First-principles data

We ran r2SCAN+SOC on the Pd7Cu5(100) surface (C2/m) (7.2 Å film) (remark: doubtful: the cells may differ in a second way, such as a distortion that only some of them made, so their differences needn't come from the stated change) and found that its D(E) averaged from about 0.2 eV below to about 0.2 eV above EF is 1.298 states/eV per atom. When the Ni2Cu7(10-10) surface (P-31m) (11.2 Å film) is calculated with r2SCAN meta-GGA, the D(E) averaged from about 0.2 eV below to about 0.2 eV above EF is 0.643 states/eV per atom. We ran HSE06 hybrid DFT on the (11-20) surface of Ti2AlC (R3m) (4.5 Å film) and found that its D(E) averaged from about 0.2 eV below to about 0.2 eV above EF is 0.539 states/eV per atom. We ran rev-vdW-DF2 on the LaPt3Al2(110) surface (Cmcm) (12.7 Å film) and found that its D(E) averaged from about 0.2 eV below to about 0.2 eV above EF is 0.513 states/eV per atom.